Simulation summary

wurtzite ZnO in P63mc, Sn-on-Zn substitution (Sn_Zn), charge +2, atom: Zn with 4 O at 1.93 to 2.09 Å, 3.3 Å from the defect | HSE06 ΔSCF on r²SCAN geometries (remark: such values missed their lab check, which had only other elements) | core-level Zn 2p binding-energy shift (relative to the perfect crystal): 1.05 eV
amorphous-phase InGaZnO4, Zn atom (with a share of the trapped electrons; neighbours O at 1.96, 2.01 and 2.12 Å; nearest metal Ga at 2.35 Å; 2.63 Å from the defect) at interstitial H (charge -1; as a hydroxyl; nearest metals Zn at 2.3 Å, Zn at 2.5 Å, Ga at 2.6 Å, Zn at 2.6 Å and Ga at 2.7 Å) | HSE06 ΔSCF on r²SCAN geometries (remark: not checked against measurements; a learned potential made the glass; metals trap two of the electrons, and in HSE06 such forms are almost never as stable as charge +1; without the cell's charged background, about 0.2 eV higher per unit of positive charge) | core-level Zn 2p binding-energy shift (relative to its element's mean in the defect-free film): -0.20 eV
amorphous In-Ga-Zn-O (In:Ga:Zn = 1:1:2), Zn atom (neighbours O at 1.92, 2.12 and 2.13 Å; H at 1.72 Å; nearest metal Zn at 2.97 Å; 1.72 Å from the defect) at an O vacancy holding one H (charge -1; as H on metal; the missing O was bonded to 2 In and 2 Zn; nearest metals In at 1.7 Å, Zn at 1.9 Å, Zn at 2.0 Å, Zn at 2.6 Å and Zn at 3.3 Å) | r²SCAN ΔSCF (remark: not checked against measurements; a learned potential made the glass; it may ionize in a larger cell; metals trap two of the electrons, and in HSE06 such forms are almost never as stable as charge +1; includes a lasting rearrangement of the glass; without the cell's charged background, about 0.2 eV higher per unit of positive charge) | core-level Zn 2p binding-energy shift (relative to its element's mean in the defect-free film): -0.14 eV
amorphous Ga-Zn oxide (Ga:Zn = 2:1), Zn atom (neighbours O at 1.87, 1.91, 2.08 and 2.10 Å; nearest metal Ga at 2.68 Å; 2.24 Å from the defect) at interstitial H (charge +1; as a hydroxyl; nearest metals Zn at 2.2 Å, Zn at 2.4 Å, Zn at 2.5 Å, Ga at 2.7 Å and Zn at 2.9 Å) | r²SCAN ΔSCF (remark: not checked against measurements; a learned potential made the glass; without the cell's charged background, about 0.2 eV higher per unit of positive charge) | core-level Zn 2p binding-energy shift (relative to its element's mean in the defect-free film): 0.54 eV
a-Al2O3-coated a-InGa3Zn2O8, Zn atom (bonded to 5 O at 1.90 to 2.12 Å; 3.6 Å into the amorphous InGa3Zn2O8 from the interface) in a stack | PBEsol ΔSCF on HSE06 geometries (remark: atoms' shifts narrowly missed their lab check; one small model of the interface) | core-level Zn 2p binding-energy shift (relative to the mean line inside the amorphous InGa3Zn2O8): 0.06 eV | initial-state part of the Zn 2p shift (relative to the mean line inside the amorphous InGa3Zn2O8): 0.05 eV | final-state (screening) part of the Zn 2p shift (relative to the mean line inside the amorphous InGa3Zn2O8): 0.01 eV
amorphous In-Zn-O with In:Zn = 1:2, Zn atom (with a share of the trapped electrons; neighbours O at 1.93, 1.98 and 2.01 Å; nearest metal In at 2.77 Å; 2.1 Å from the defect) at an O vacancy (charge 0; the missing O was bonded to 3 In and 1 Zn; nearest metals In at 1.2 Å, Zn at 2.1 Å, In at 2.3 Å, In at 3.1 Å and In at 3.2 Å) | LAK ΔSCF on r²SCAN geometries (remark: not checked against measurements; a learned potential made the glass; the structure isn't a minimum in HSE06) | core-level Zn 2p binding-energy shift (relative to its element's mean in the defect-free film): -0.19 eV
amorphous In-Ga-Zn oxide (In:Ga:Zn = 2:1:1), Zn atom (neighbours O at 1.88, 2.04, 2.18 and 2.21 Å; H at 1.93 Å; nearest metal Ga at 2.85 Å; 1.93 Å from the defect) at an O vacancy holding one H (charge +1; as H on metal; the missing O was bonded to 2 In and 2 Zn; nearest metals Zn at 2.0 Å, In at 2.2 Å, In at 2.2 Å, Zn at 2.5 Å and Zn at 3.5 Å) | HSE06 ΔSCF on r²SCAN geometries (remark: not checked against measurements; a learned potential made the glass; without the cell's charged background, about 0.2 eV higher per unit of positive charge) | core-level Zn 2p binding-energy shift (relative to its element's mean in the defect-free film): 0.55 eV
w-AlN, H–Zn defect pair (H_i–Zn_Al), charge 0, atom: Zn with 1 H at 1.78 Å and 4 N at 1.94 to 2.43 Å, part of the defect | r²SCAN ΔSCF (remark: such values missed their lab check, which had only other elements) | core-level Zn 2p binding-energy shift (relative to Zn on Al's site at charge -1): 1.35 eV | initial-state part of the Zn 2p shift (relative to Zn on Al's site at charge -1): 1.56 eV | final-state (screening) part of the Zn 2p shift (relative to Zn on Al's site at charge -1): -0.21 eV
amorphous In-Ga-Zn oxide (In:Ga:Zn = 5:1:6), Zn atom (with a share of the trapped electrons; neighbours O at 1.99, 2.00 and 2.01 Å; nearest metal Ga at 2.54 Å; 1.72 Å from the defect) at an O vacancy (charge 0; the missing O was bonded to 1 In, 1 Ga and 1 Zn; nearest metals Ga at 1.5 Å, Zn at 1.7 Å, In at 2.4 Å, Zn at 3.2 Å and In at 3.7 Å) | LAK ΔSCF on r²SCAN geometries (remark: not checked against measurements; a learned potential made the glass) | core-level Zn 2p binding-energy shift (relative to its element's mean in the defect-free film): -0.26 eV
amorphous In-Ga-Zn-O (In:Ga:Zn = 1:3:2), Zn atom (neighbours O at 1.90, 1.90 and 1.96 Å; nearest metal Zn at 2.74 Å; 2.41 Å from the defect) at an O vacancy (charge +2; the missing O was bonded to 1 In, 1 Ga and 1 Zn; nearest metals Zn at 2.4 Å, In at 2.9 Å, Ga at 3.2 Å, Ga at 3.3 Å and Ga at 3.4 Å) | r²SCAN ΔSCF (remark: not checked against measurements; a learned potential made the glass; without the cell's charged background, about 0.2 eV higher per unit of positive charge) | core-level Zn 2p binding-energy shift (relative to its element's mean in the defect-free film): 0.93 eV
amorphous Ga-Zn-O with Ga:Zn = 1:5, Zn atom (with a share of the trapped electrons; neighbours O at 1.96 and 2.07 Å; nearest metal Zn at 2.41 Å; 3.46 Å from the defect) at interstitial H (charge -1; as a hydroxyl; nearest metals Zn at 2.5 Å, Zn at 2.5 Å, Zn at 2.6 Å, Zn at 2.6 Å and Zn at 3.1 Å) | r²SCAN ΔSCF (remark: not checked against measurements; a learned potential made the glass; metals trap two of the electrons, and in HSE06 such forms are almost never as stable as charge +1; includes a lasting rearrangement of the glass; without the cell's charged background, about 0.2 eV higher per unit of positive charge) | core-level Zn 2p binding-energy shift (relative to its element's mean in the defect-free film): 0.24 eV
amorphous In-Zn-O with In:Zn = 1:5, Zn atom (neighbours O at 1.86, 1.93 and 1.96 Å; nearest metal Zn at 2.85 Å; 3.99 Å from the defect) at interstitial H (charge +1; as a hydroxyl; nearest metals Zn at 2.3 Å, Zn at 2.4 Å, Zn at 2.4 Å, Zn at 2.5 Å and Zn at 2.9 Å) | r²SCAN ΔSCF (remark: not checked against measurements; a learned potential made the glass; includes a lasting rearrangement of the glass; without the cell's charged background, about 0.2 eV higher per unit of positive charge) | core-level Zn 2p binding-energy shift (relative to its element's mean in the defect-free film): 0.55 eV
amorphous In-Ga-Zn oxide (In:Ga:Zn = 2:1:2), Zn atom (neighbours O at 1.93, 1.95 and 1.97 Å; H at 1.71 Å; nearest metal Zn at 2.77 Å; 1.71 Å from the defect) at interstitial H (charge -1; as H on metal; nearest metals Zn at 1.7 Å, Zn at 1.7 Å, In at 2.7 Å, In at 3.2 Å and Zn at 3.4 Å) | HSE06 ΔSCF on r²SCAN geometries (remark: not checked against measurements; a learned potential made the glass; usually not the lowest form at this charge; without the cell's charged background, about 0.2 eV higher per unit of positive charge) | core-level Zn 2p binding-energy shift (relative to its element's mean in the defect-free film): -0.78 eV
amorphous In-Ga-Zn-O (In:Ga:Zn = 1:1:4), Zn atom (neighbours O at 1.97, 2.01 and 2.02 Å; H at 1.62 Å; nearest metal Zn at 2.82 Å; 1.62 Å from the defect) at an O vacancy holding two H (charge 0; as two H on metals; the missing O was bonded to 1 In and 3 Zn; nearest metals Zn at 1.9 Å, Zn at 2.1 Å, Zn at 2.3 Å, In at 2.6 Å and Zn at 3.1 Å) | r²SCAN ΔSCF (remark: not checked against measurements; a learned potential made the glass) | core-level Zn 2p binding-energy shift (relative to its element's mean in the defect-free film): 0.40 eV
amorphous In-Ga-Zn-O (In:Ga:Zn = 10:1:1), Zn atom (neighbours O at 1.90, 1.96, 2.00, 2.14 and 2.46 Å; nearest metal In at 2.90 Å), quenched structure 1, no defects | LAK ΔSCF on r²SCAN geometries (remark: not checked against measurements; a learned potential made the glass) | core-level Zn 2p binding-energy shift (relative to its element's mean in the defect-free film): -0.18 eV
amorphous In-Ga-Zn oxide (In:Ga:Zn = 1:2:1), Zn atom (neighbours O at 1.87, 1.92, 2.08 and 2.44 Å; nearest metal Ga at 3.10 Å; 2.49 Å from the defect) at an O vacancy (charge +2; the missing O was bonded to 1 In, 2 Ga and 1 Zn; nearest metals Ga at 2.4 Å, Zn at 2.5 Å, In at 2.5 Å, Ga at 2.8 Å and Ga at 3.6 Å) | LAK ΔSCF on r²SCAN geometries (remark: not checked against measurements; a learned potential made the glass; without the cell's charged background, about 0.2 eV higher per unit of positive charge) | core-level Zn 2p binding-energy shift (relative to its element's mean in the defect-free film): 0.70 eV
amorphous In-Ga-Zn oxide (In:Ga:Zn = 3:1:1), Zn atom (neighbours O at 1.91, 1.97, 1.99 and 2.03 Å; nearest metal Ga at 2.89 Å), defect-free, quenched sample 1 | HSE06 ΔSCF on r²SCAN geometries (remark: not checked against measurements; a learned potential made the glass) | core-level Zn 2p binding-energy shift (relative to its element's mean in the defect-free film): -0.16 eV
amorphous Ga-Zn-O with Ga:Zn = 1:1, Zn atom (neighbours O at 1.91, 1.94 and 2.03 Å; H at 1.64 Å; nearest metal Zn at 2.99 Å; 1.64 Å from the defect) at an O vacancy holding one H (charge -1; as H on metal; the missing O was bonded to 2 Ga and 2 Zn; nearest metals Ga at 1.3 Å, Zn at 1.8 Å, Zn at 2.1 Å, Zn at 3.2 Å and Zn at 3.4 Å) | r²SCAN ΔSCF (remark: not checked against measurements; a learned potential made the glass; metals trap two of the electrons, and in HSE06 such forms are almost never as stable as charge +1; without the cell's charged background, about 0.2 eV higher per unit of positive charge) | core-level Zn 2p binding-energy shift (relative to its element's mean in the defect-free film): -0.48 eV
amorphous In-Zn-O with In:Zn = 1:3, Zn atom (with a share of the trapped electrons; neighbours O at 1.95, 2.04 and 2.11 Å; nearest metal Zn at 2.48 Å; 1.89 Å from the defect) at an O vacancy holding one H (charge -1; as H on metal; the missing O was bonded to 1 In and 3 Zn; nearest metals Zn at 1.9 Å, Zn at 2.0 Å, Zn at 2.1 Å, In at 2.1 Å and Zn at 3.0 Å) | LAK ΔSCF on r²SCAN geometries (remark: not checked against measurements; a learned potential made the glass; it may ionize in a larger cell; metals trap two of the electrons, and in HSE06 such forms are almost never as stable as charge +1; without the cell's charged background, about 0.2 eV higher per unit of positive charge) | core-level Zn 2p binding-energy shift (relative to its element's mean in the defect-free film): -0.12 eV
model 2 of an amorphous SiO2 film on amorphous InGaZnO4, Zn atom (bonded to 1 N at 1.93 Å and 3 O at 1.99 to 2.18 Å; bonded to the added N; 2.1 Å into the amorphous InGaZnO4 from the interface) at N on O's site with added H (charge 0; 0.6 Å into the amorphous InGaZnO4 from the interface) in a stack | PBEsol ΔSCF on HSE06 geometries (remark: atoms' shifts narrowly missed their lab check; one small model of the interface) | core-level Zn 2p binding-energy shift (relative to the same atom without the defect): 0.03 eV | initial-state part of the Zn 2p shift (relative to the same atom without the defect): 0.16 eV | final-state (screening) part of the Zn 2p shift (relative to the same atom without the defect): -0.13 eV
amorphous In-Zn-O with In:Zn = 2:1, Zn atom (with a share of the trapped electrons; neighbours O at 2.02, 2.04 and 2.11 Å; nearest metal In at 2.65 Å; 3.28 Å from the defect) at interstitial H (charge -1; as a hydroxyl; nearest metals In at 2.5 Å, Zn at 2.6 Å, In at 2.7 Å, In at 2.9 Å and In at 2.9 Å) | HSE06 ΔSCF on r²SCAN geometries (remark: not checked against measurements; a learned potential made the glass; it may ionize in a larger cell; metals trap two of the electrons, and in HSE06 such forms are almost never as stable as charge +1; includes a lasting rearrangement of the glass; without the cell's charged background, about 0.2 eV higher per unit of positive charge) | core-level Zn 2p binding-energy shift (relative to its element's mean in the defect-free film): -0.01 eV
a-HfO2-coated a-In3GaZn2O8, Zn atom (bonded to 4 O at 1.96 to 2.02 Å; 2.2 Å from the defect's centre; 1.5 Å into the amorphous In3GaZn2O8 from the interface) at an O vacancy (charge +2; 1.6 Å into the amorphous In3GaZn2O8 from the interface) in a stack | HSE06 ΔSCF (remark: atoms' shifts narrowly missed their lab check; one small model of the interface; includes a wider rearrangement of the stack) | core-level Zn 2p binding-energy shift (relative to the mean line inside the amorphous In3GaZn2O8 without the defect): 0.84 eV
amorphous In-Ga-Zn oxide (In:Ga:Zn = 4:2:3), Zn atom (neighbours O at 1.94, 1.96, 1.97 and 1.99 Å; nearest metal In at 3.07 Å; 2.01 Å from the defect) at an O vacancy (charge +2; the missing O was bonded to 1 Ga and 2 Zn; nearest metals Zn at 2.0 Å, Ga at 2.1 Å, Zn at 2.3 Å, In at 3.5 Å and Ga at 3.6 Å) | LAK ΔSCF on r²SCAN geometries (remark: not checked against measurements; a learned potential made the glass; without the cell's charged background, about 0.2 eV higher per unit of positive charge) | core-level Zn 2p binding-energy shift (relative to its element's mean in the defect-free film): 0.11 eV
a-Al2O3-coated a-InGaZn4O7, Zn atom (bonded to 3 O at 1.95 to 2.07 Å; 2.0 Å from the defect's centre; 1.1 Å into the amorphous InGaZn4O7 from the interface) at N on O's site with added H (charge 0; 1.7 Å into the amorphous InGaZn4O7 from the interface) in a stack | HSE06 ΔSCF (remark: atoms' shifts narrowly missed their lab check; one small model of the interface; a lower structure may be missing) | core-level Zn 2p binding-energy shift (relative to the mean line inside the amorphous InGaZn4O7 without the defect): 0.24 eV